formula  space group  system  theory  remark  ω_max(Γ) [cm⁻¹]
In5P4Sb  I-4  -  GGA-PBEsol  without LO-TO splitting  329
CdZn3Hg2S5Se  No. 8  cell parameters taken from MgZn3Hg2S5Se  GGA-PBEsol  without LO-TO splitting  324